Computed values

Task: estimate the DFT-PBEsol result for Si2CGe [Fmm2] (-2.4% uniaxial strain along [001]) (remark: without LO-TO splitting).
Answer: highest phonon wavenumber at q = 0 (without LO–TO splitting) 692 1/cm

Q: What does DFT-PBEsol give for Ti5WSb2 [P-4m2] (remark: without LO-TO splitting)?
A: The highest phonon wavenumber at q = 0 (without LO–TO splitting) is 300 1/cm.

Task: estimate the PET-OMat-S+D3(BJ) (machine-learned potential) result for As3PS6 [Pm] (remark: doubtful: it relaxed to a cell whose proportions differ from the given one's by over 8%; without LO-TO splitting).
Answer: highest phonon wavenumber at q = 0 (without LO–TO splitting) 430 1/cm

Q: What does r2SCAN+D3(BJ)-ATM give for K2HgSiS3Se [Cm] (remark: without LO-TO splitting)?
A: The highest phonon wavenumber at q = 0 (without LO–TO splitting) is 527 1/cm.

Task: estimate the rVV10 result for zinc selenate [I41/a] (remark: without LO-TO splitting).
Answer: highest phonon wavenumber at q = 0 (without LO–TO splitting) 758 1/cm

Q: What does DFT-HSE06 give for hcp Ag [P63/mmc] (+2.25% shear strain between [0001] and [11-20]) (remark: without LO-TO splitting)?
A: The highest phonon wavenumber at q = 0 (without LO–TO splitting) is 162 1/cm.

Task: estimate the DFT (LDA) result for Ge2STe [R3m] (at 4 GPa) (remark: without LO-TO splitting).
Answer: highest phonon wavenumber at q = 0 (without LO–TO splitting) 211 1/cm

Q: What does r2SCAN+D3(BJ) give for In4SeS3 [Cm] ((100)-plane biaxial strain: +0.5%) (remark: without LO-TO splitting)?
A: The highest phonon wavenumber at q = 0 (without LO–TO splitting) is 307 1/cm.

Q: What does MACE-MPA-0 (machine-learned potential) give for TiSiC2 [P63mc] (remark: without LO-TO splitting)?
A: The highest phonon wavenumber at q = 0 (without LO–TO splitting) is 634 1/cm.

Q: What does rVV10 give for TaMnTe4 [P2/m] (remark: without LO-TO splitting)?
A: The highest phonon wavenumber at q = 0 (without LO–TO splitting) is 205 1/cm.

Q: What does HSE12s give for fluorite-type platinum dialuminide [Fm-3m] (remark: without LO-TO splitting)?
A: The highest phonon wavenumber at q = 0 (without LO–TO splitting) is 297 1/cm.

Task: estimate the DFT-PBEsol result for trimagnesium diantimonide [P-3m1] (ε_[0001] = +1%, uniaxial) (remark: without LO-TO splitting).
Answer: highest phonon wavenumber at q = 0 (without LO–TO splitting) 244 1/cm

Task: estimate the DFT (LDA) result for CuAgZnSnS4 [I-4] (remark: without LO-TO splitting).
Answer: highest phonon wavenumber at q = 0 (without LO–TO splitting) 336 1/cm

Q: What does DFT-PBEsol give for LaFeGe3 [I4mm] (-0.75% biaxial strain in the (001) plane) (remark: without LO-TO splitting)?
A: The highest phonon wavenumber at q = 0 (without LO–TO splitting) is 316 1/cm.

Task: estimate the DFT-r2SCAN result for MgY2Rh2 [Immm] (at 1.5 GPa) (remark: without LO-TO splitting).
Answer: highest phonon wavenumber at q = 0 (without LO–TO splitting) 322 1/cm

Q: What does PET-OMat-S+D3(BJ) (machine-learned potential) give for CdGa4Bi4Te [R3m] (+3% biaxial strain in the (11-20) plane) (remark: without LO-TO splitting)?
A: The highest phonon wavenumber at q = 0 (without LO–TO splitting) is 178 1/cm.